Calculated properties

## a rearranged form of amorphous HfO2 with F, after adsorbing 6.7 HF per nm², 1.20 nm² cell
r2SCAN+rVV10 results
remark: a rebuilt layer, which a real surface needn't reach; from a provisional projection; one patch of a glass that a learned potential made
mean F-Hf ICOHP (added F bonded to 2 Hf, with at least one of those over 0.6 Å above it): -3.90 eV
mean F-Hf bond order ICOBI (added F bonded to 2 Hf, with at least one of those over 0.6 Å above it): 0.40